LDA run on P1 Se1 Ti1, slab cut parallel to the (001) plane, ca. 12 Å thick, in the ordered crystal's own setting, outermost Se sites occupied by Te finished: theoretical band gap = 0.0 eV
HSE06 run on Al2 In1 Pd8 [C2/m] finished: theoretical band gap = 0.0 eV
HSE06 run on Pd2 Ta1 [I4/mmm] finished: theoretical band gap = 0.0 eV
HSE12s run on NiTi martensite finished: theoretical band gap = 0.0 eV [expt.: band gap = 0 eV (martensite, metallic, no gap)]
mBEEF run on ZrPt7Ge2 [I4/mmm] finished: theoretical band gap = 0.0 eV
HSE06+D3(BJ) run on SnGeBi4Se8 [Cm] finished: theoretical band gap = 0.2 eV
HSE06 run on TiMo2Al2, (100) film, about 10 Å thick (on the ordered crystal's own axes), with Pt for the outermost Al finished: theoretical band gap = 0.0 eV
r2SCAN run on La1 Na2 S3 Te1 Y1 [Pm] finished: theoretical band gap = 1.9 eV
HSE06 run on MgSO4 [F-43m] finished: theoretical band gap = 7.1 eV
r2SCAN run on Al5 Ni4 Ru1 [C2/m] finished: theoretical band gap = 0.0 eV
B1WC run on MgCd2STeSe [C2/c] finished: theoretical band gap = 0.8 eV
HSE06 run on IrNiCu2 [P4mm] finished: theoretical band gap = 0.0 eV